DFT results

Within r2SCAN+U and HSE06, monoclinic Ca<sub>2</sub>CrO<sub>7</sub>V (Cm) is found to have an elastic constant (C11) of 147 GPa, an elastic constant (C12) of 55.3 GPa, an elastic constant (C13) of 68.2 GPa, an elastic constant (C22) of 98.6 GPa, an elastic constant (C23) of 67.3 GPa and an elastic constant (C33) of 114 GPa.

rhombohedral CoF<sub>6</sub>Mg<sub>2</sub> (R3) was studied in r2SCAN+U and HSE06, where its elastic constant (C11) equals 112 GPa, its elastic constant (C12) equals 44.8 GPa, its elastic constant (C13) equals 44.2 GPa, its elastic constant (C33) equals 112 GPa, its elastic constant (C44) equals 39.3 GPa and its elastic constant (C14) equals -4.3 GPa.

Within r²SCAN, orthorhombic As<sub>4</sub>Fe (C222<sub>1</sub>) is found to have an elastic constant (C11) of 268 GPa, an elastic constant (C12) of 69.3 GPa, an elastic constant (C13) of 34.4 GPa, an elastic constant (C22) of 219 GPa, an elastic constant (C23) of 30.5 GPa and an elastic constant (C33) of 251 GPa.

Within r²SCAN, Mg2AlTaN4 (Pmn21) is found to have an elastic constant (C11) of 286 GPa, an elastic constant (C12) of 111 GPa, an elastic constant (C13) of 105 GPa, an elastic constant (C22) of 266 GPa, an elastic constant (C23) of 109 GPa and an elastic constant (C33) of 187 GPa.

Within r2SCAN+U and HSE06, rhombohedral MoO<sub>6</sub>TiV<sub>2</sub> (R3) is found to have an elastic constant (C11) of 303 GPa, an elastic constant (C12) of 146 GPa, an elastic constant (C13) of 158 GPa, an elastic constant (C33) of 308 GPa, an elastic constant (C44) of 47.2 GPa and an elastic constant (C14) of -6.3 GPa.

Within r2SCAN and HSE06, chalcomenite (CuSeO<sub>3</sub>·2H<sub>2</sub>O) is found to have an elastic constant (C44) of 17.6 GPa, an elastic constant (C55) of 22.6 GPa and an elastic constant (C66) of 32.9 GPa.

Mg4Te3S (Pmm2) was studied in r2SCAN+rVV10 and r2SCAN, where its elastic constant (C11) equals 67.4 GPa, its elastic constant (C12) equals 24.4 GPa, its elastic constant (C13) equals 36.4 GPa, its elastic constant (C22) equals 69.9 GPa, its elastic constant (C23) equals 37.5 GPa and its elastic constant (C33) equals 50.5 GPa.

tetragonal ordered ZnGe<sub>0.5</sub>Si<sub>0.5</sub>As<sub>2</sub> (I-4) was studied in r²SCAN, where its elastic constant (C16) equals 0.5 GPa.